{"compound": "KFeSe2", "space_group": "C2/c, #15", "method": "r²SCAN+rVV10 shifted to the HSE06 gap", "n (E ∥ b, λ = 589 nm)": 2.72, "index of refraction at 589 nm along a principal axis tilted 49° from a": 2.86, "refractive index at 589 nm at 25° to the c axis": 3.17}